{"formula": "AsPSc4Se2", "sg": "No. 10", "xc": "r²SCAN+D3(BJ)", "remark": "doubtful: it includes the strain energy of another functional's geometry", "mixing enthalpy with respect to R-3m Sc2AsSe and R-3m Sc2PSe [meV per atom]": 2.110}